Calculated properties

CaAuAs (P6$_3$/mmc) | r2SCAN | phonon free energy at 50 K 21 meV per atom | phonon free energy at 100 K 15 meV per atom | phonon free energy at 200 K -12 meV per atom | phonon free energy at 298 K -51 meV per atom | phonon free energy at 600 K -213 meV per atom | phonon free energy at 1000 K -488 meV per atom
Sr2BN2F (Pnma) | r2SCAN | phonon free energy at 50 K 70 meV per atom | phonon free energy at 100 K 68 meV per atom | phonon free energy at 200 K 55 meV per atom | phonon free energy at 298 K 35 meV per atom | phonon free energy at 600 K -65 meV per atom | phonon free energy at 1000 K -252 meV per atom
Cr$_2$VO$_5$ (I4$_1$/amd) | r²SCAN+U | phonon free energy at 50 K 76 meV per atom | phonon free energy at 100 K 75 meV per atom | phonon free energy at 200 K 68 meV per atom | phonon free energy at 298 K 55 meV per atom | phonon free energy at 600 K -19 meV per atom | phonon free energy at 1000 K -173 meV per atom
CsNp(PO$_4$)$_2$ (P$\bar{3}$) | r2SCAN | phonon free energy at 50 K 79 meV per atom | phonon free energy at 100 K 76 meV per atom | phonon free energy at 200 K 62 meV per atom | phonon free energy at 298 K 42 meV per atom | phonon free energy at 600 K -53 meV per atom | phonon free energy at 1000 K -232 meV per atom
TmOI (P4/nmm) | r²SCAN+rVV10 | phonon free energy at 50 K 41 meV per atom | phonon free energy at 100 K 36 meV per atom | phonon free energy at 200 K 16 meV per atom | phonon free energy at 298 K -14 meV per atom | phonon free energy at 600 K -145 meV per atom | phonon free energy at 1000 K -377 meV per atom
AgSc5Se8 (F-43m) | r²SCAN+rVV10 | phonon free energy at 50 K 29 meV per atom | phonon free energy at 100 K 24 meV per atom | phonon free energy at 200 K 3 meV per atom | phonon free energy at 298 K -29 meV per atom | phonon free energy at 600 K -170 meV per atom | phonon free energy at 1000 K -416 meV per atom
cubic La$_2$O$_3$ (Ia$\bar{3}$) | r2SCAN | phonon free energy at 50 K 47 meV per atom | phonon free energy at 100 K 45 meV per atom | phonon free energy at 200 K 32 meV per atom | phonon free energy at 298 K 10 meV per atom | phonon free energy at 600 K -97 meV per atom | phonon free energy at 1000 K -297 meV per atom
BaLa$_2$PtO$_5$ (P4/mbm) | r2SCAN | phonon free energy at 50 K 47 meV per atom | phonon free energy at 100 K 44 meV per atom | phonon free energy at 200 K 28 meV per atom | phonon free energy at 298 K 4 meV per atom | phonon free energy at 600 K -112 meV per atom | phonon free energy at 1000 K -322 meV per atom
CaSn$_2$F$_6$ (C2/c) | r2SCAN | phonon free energy at 50 K 41 meV per atom | phonon free energy at 100 K 37 meV per atom | phonon free energy at 200 K 21 meV per atom | phonon free energy at 298 K -4 meV per atom | phonon free energy at 600 K -124 meV per atom | phonon free energy at 1000 K -342 meV per atom
CuCo(PO4)2 (P21/m) | r²SCAN+U | phonon free energy at 50 K 90 meV per atom | phonon free energy at 100 K 89 meV per atom | phonon free energy at 200 K 82 meV per atom | phonon free energy at 298 K 69 meV per atom | phonon free energy at 600 K -3 meV per atom | phonon free energy at 1000 K -150 meV per atom
gillardite (Cu$_3$Ni(OH)$_6$Cl$_2$) | r²SCAN+U | phonon free energy at 50 K 143 meV per atom | phonon free energy at 100 K 142 meV per atom | phonon free energy at 200 K 134 meV per atom | phonon free energy at 298 K 120 meV per atom | phonon free energy at 600 K 48 meV per atom | phonon free energy at 1000 K -94 meV per atom
NaCu$_2$(SeO$_4$)$_2$(OH)$_2$ (C2/m) | r2SCAN | phonon free energy at 50 K 99 meV per atom | phonon free energy at 100 K 97 meV per atom | phonon free energy at 200 K 87 meV per atom | phonon free energy at 298 K 70 meV per atom | phonon free energy at 600 K -13 meV per atom | phonon free energy at 1000 K -175 meV per atom
double perovskite NiMnSc$_2$O$_6$ | r²SCAN+U | phonon free energy at 50 K 71 meV per atom | phonon free energy at 100 K 70 meV per atom | phonon free energy at 200 K 64 meV per atom | phonon free energy at 298 K 50 meV per atom | phonon free energy at 600 K -26 meV per atom | phonon free energy at 1000 K -182 meV per atom
BaIrO$_3$ (C2/c) | r2SCAN | phonon free energy at 50 K 51 meV per atom | phonon free energy at 100 K 48 meV per atom | phonon free energy at 200 K 34 meV per atom | phonon free energy at 298 K 11 meV per atom | phonon free energy at 600 K -98 meV per atom | phonon free energy at 1000 K -300 meV per atom
Ag$_7$NiF$_{12}$ (R$\bar{3}$) | r²SCAN+U | phonon free energy at 50 K 33 meV per atom | phonon free energy at 100 K 28 meV per atom | phonon free energy at 200 K 6 meV per atom | phonon free energy at 298 K -26 meV per atom | phonon free energy at 600 K -165 meV per atom | phonon free energy at 1000 K -409 meV per atom
BaAgAuSiTe4 (C2) | r²SCAN+rVV10 | phonon free energy at 50 K 19 meV per atom | phonon free energy at 100 K 9 meV per atom | phonon free energy at 200 K -25 meV per atom | phonon free energy at 298 K -70 meV per atom | phonon free energy at 600 K -251 meV per atom | phonon free energy at 1000 K -552 meV per atom